Calculated properties

compound & space group & case & theory & remark & result \\
\hline
amorphous indium gallium oxide with an atomic In:Ga ratio of 2:1 & - & In atom (bonded to 5 O; 3.61 Å from the defect) at an O vacancy holding one H (charge -1; as H on metal; the missing O was bonded to 2 In and 1 Ga; nearest metals Ga at 1.9 Å, In at 2.2 Å, In at 2.3 Å, In at 3.0 Å and In at 3.6 Å) & DFT-r2SCAN & not checked against measurements; a learned potential made the glass; it may ionize in a larger cell; metals trap two of the electrons, and in HSE06 such forms are almost never as stable as charge +1; includes a lasting rearrangement of the glass; without the cell's charged background, about 0.2 eV higher per unit of positive charge; with the core hole its sign may differ & initial-state ΔBE(In 1s) vs. the In mean in the defect-free film -0.28 eV; defect-induced initial-state shift in the In 1s binding energy of the same atom 0.10 eV \\
TiN(111), with a full layer of NH in the places of the next N & - & surface Ti atom (bonded to 3 N, and to O of the adsorbate; 0.7 Å above the adsorbate-free surface's top heavy atom) beside reacted H2O2 (split into O (on Ti) and H2O (with no bond to the surface)), coverage 1.08 per nm² & r2SCAN on r2SCAN+rVV10 geometries & an idealized termination; other products may be lower & ground-state Bader charge of Ti 2.06 e; Bader atomic charge q(Ti) in the core-hole final state, hole charge counted 1.79 e \\
AlN & - & Si-for-Al substitution adjacent to the N vacancy, net magnetization 1 μB (q = -1), 0 μB (q = -2), metastable geometry for q = -2 & DFT-r2SCAN & one charge is never the lowest (negative U); a lower electronic state was found; such values missed their lab check & free-to-bound emission linewidth at 0 K (hole capture in charge state -2) 0.53 eV \\
MoO2(acac)2 adsorbed on Mo(321) precovered with 5.4 CO per nm² & - & 1.67 nm² cell, acac: acetylacetonate & RPBE//rev-vdW-DF2 & the same calculation in rev-vdW-DF2 missed its lab check on clean surfaces; an adsorbed state may be short-lived & shift in adsorption energy vs. the clean surface (positive if weaker) 2.37 eV \\
elementary step Mo(NH$_{2}$)(HI)I$_{2}$* → Mo(NH$_{2}$)I$_{2}$* + HI* on the Mo/N termination of β-Mo$_{2}$N(001) & - & - & harmonic transition-state theory on rev-vdW-DF2 & this method missed its lab check on barriers; close to its periodic image, so may depend on the cell's size & log10 of the forward rate constant in s⁻¹ at 200 °C 10.0; log10 of the forward rate constant in s⁻¹ at 300 °C 10.5; log10 of the forward rate constant in s⁻¹ at 400 °C 10.9 \\
reaction 0.3617 W(s) + H2O(g) → 0.02128 W17O47(s) + H2(g) & - & - & optB88-vdW//rev-vdW-DF2 & not checked against measurements & electronic energy of reaction -0.85 eV; reaction free energy at 200 °C with each gas at 1 bar -0.83 eV; reaction free energy at 300 °C with each gas at 1 bar -0.79 eV; reaction free energy at 400 °C with each gas at 1 bar -0.76 eV \\
reaction HfHCp(NH)Cl* → HfCp(NH)Cl* + H* on Hf/N-terminated HfN(100) & - & - & rev-vdW-DF2 & this method puts whole depositions too far uphill & reaction energy with each species adsorbed separately 0.46 eV \\
amorphous indium gallium oxide with an atomic In:Ga ratio of 1:1 & - & O atom (bonded to 3 In; 3.00 Å from the defect) at an O vacancy holding one H (charge -1; as H on metal; the missing O was bonded to 2 In and 2 Ga; nearest metals Ga at 2.3 Å, In at 2.3 Å, Ga at 2.5 Å, In at 2.7 Å and Ga at 2.8 Å) & DFT-r2SCAN & not checked against measurements; a learned potential made the glass; it may ionize in a larger cell; metals trap two of the electrons, and in HSE06 such forms are almost never as stable as charge +1; without the cell's charged background, about 0.2 eV higher per unit of positive charge; with the core hole its sign may differ & initial-state ΔBE(O 1s) vs. the O mean in the defect-free film -0.30 eV; defect-induced initial-state shift in the O 1s binding energy of the same atom -0.11 eV \\
homogeneous gas reaction in which ZrHCl$_{3}$ and SiH$_{4}$ swap ligands to yield ZrH$_{2}$Cl$_{2}$ and SiH$_{3}$Cl & - & - & ωB97X-D3(BJ) & - & Δ‡S at 298 K and 1 bar (singlet PES, referenced to separated reactants) -150.9 J/(mol K); ZPE correction to the singlet barrier height measured from the isolated reactants 10.7 kJ/mol \\
bare wurtzite ZnO(10-10) & - & F atom (in F5W; bonded to W; F-W 1.83 Å; one of 3 alike) of the adsorbed product of the step WF6 → WF5* + F*, coverage 0.75 per nm² & PBEsol ΔSCF on r2SCAN+rVV10 geometries & its lab check passed, but had no case like this; the product may have lower forms; less sure, as electrons probably drifted into a level that the hole pulls down & E$_{B}$(F 1s) (adsorbate-free surface E$_{vac}$ = 0, calibrated to one experimental line) 690.91 eV \\
reaction Ir(MeCp)(chd)* + O* → Ir(cyclo[CH2CHCHCHCHCH])(MeCp)* + OH* on Ir(100) & - & chd: 1,3-cyclohexadiene & RPBE//rev-vdW-DF2 & this method puts whole depositions too far uphill; an adsorbate's ring lies on the surface, and has nearly left its metal; a bond is so stretched that an adsorbate may be little more than its pieces & reaction energy with each species adsorbed separately -0.58 eV \\
monoclinic HfO$_{2}$ & P2$_{1}$/c, No. 14 & Ca-for-Hf substitution adjacent to the O vacancy, O site with 3 Hf ligands, mean bond length 2.08 Å, net spin moment 0 μB when the charge is +2 and 1 μB when it is +1, metastable geometry at charge +1 & DFT-HSE06 & one charge is never the lowest (negative U) & total mass-weighted distortion ΔQ (+2/+1) 3.47 amu^½ Å; ΔR$_{max}$ between charge states +2 and +1 0.16 Å \\
ZnTe (space group F-43m) doped with Ga to 1.1×10²¹ cm⁻³ (6.25% substitution of Zn) & - & ordered neutral dopants, r2SCAN+rVV10 lattice parameters of the pristine host, spin-orbit coupling neglected & LAK on r2SCAN geometries & not checked against measurements & calculated undoped host band gap 2.134 eV \\
O interstitial in 4:1:1 (In:Ga:Zn) amorphous In-Ga-Zn oxide & - & at a site where it rests at charge 0 as a peroxide ion, with O bonded to Ga at 2.00 Å, In at 2.26 Å, Zn at 2.30 Å, and O bonded to Zn at 1.99 Å, Ga at 2.03 Å, In at 2.28 Å & DFT-r2SCAN & a learned potential made the glass; not checked against measurements, and a related check on crystals missed; a single hole may be bound too weakly; one site in one model; includes a lasting rearrangement of the glass & charge-state transition level (0/1-) under the CBM 1.08 eV; charge-state transition level (1-/2-) under the CBM 0.63 eV; charge-state transition level (0/1-) referenced to the VBM 0.26 eV; charge-state transition level (1-/2-) referenced to the VBM 0.71 eV \\
phosphorus substituting for silicon with added hydrogen close to the interface of SiO$_{2}$ with the (0001) and (000-1) faces of 4H-SiC & - & 0.8 Å inside 4H-SiC from interface 1, SiO$_{2}$/4H-SiC on the (0001) Si face & DFT-r2SCAN & one site in one model; not checked against measurements & passivation energy (negative if exothermic) relative to molecular H$_{2}$, for E$_{F}$ at the 4H-SiC mid-gap -0.24 eV \\
vitreous InGaZnO$_{4}$ & - & reaction In-O + HCl → In-Cl + H-O of one molecule with one In-O bond, one representative 2.15 Å In–O bond, attacked In bonded to 5 O, leaving O bonded to 1 Ga, 1 Zn and 2 In at 105°, 106° and 120° to the bond & r2SCAN+rVV10 & this method missed its lab check on reaction energies; a learned potential made the glass; other bonds change too; the search is unsure in glasses with a metal; the molecule falls apart with no barrier & reaction free energy (25 °C, 1 bar of each gas) 1.50 eV; reaction free energy (400 °C, 1 bar of each gas) 2.11 eV; reaction free energy (900 °C, 1 bar of each gas) 2.90 eV \\